Calculated properties

compound & system & functional & remark & segregation energy from a substitutional site in bulk Mo (negative if bound) [eV] \\
\hline
Sb at the Σ3 (112)[1-10] symmetric tilt grain boundary in bcc Mo & substituting on the most compressed Mo site, one solute atom per 0.73 nm² & r2SCAN & this method missed its lab check & -0.03 \\